DFT results

Task: estimate the PET-OMat-S (machine-learned potential) result for monoclinic TaGaSrO5 (No. 15) (-1.5% uniaxial strain along [010]).
Answer: energy relative to the unstrained cell 1.926 meV/atom and uniaxial stress, positive in tension -2.880 GPa

Q: What does DFT (r2SCAN) give for monoclinic HgZnCu4Ge2S2Se6 (No. 8) (+3% biaxial strain in the (001) plane, other dimensions held)?
A: The energy relative to the unstrained cell is 17.13 meV/atom and the mean in-plane stress, positive in tension is 4.106 GPa.

Q: What does MACE-MPA-0 (machine-learned potential) give for tetragonal PtEuGe3 (No. 107) (+0.75% shear strain between [100] and [001])?
A: The energy relative to the unstrained cell is 0.141 meV/atom and the shear stress is 0.293 GPa.

Task: estimate the MACE-MPA-0 (machine-learned potential) result for TaNb2Si2 (P4/mbm) (+1.6% biaxial strain in the (110) plane).
Answer: energy relative to the unstrained cell 9.593 meV/atom and mean in-plane stress, positive in tension 5.953 GPa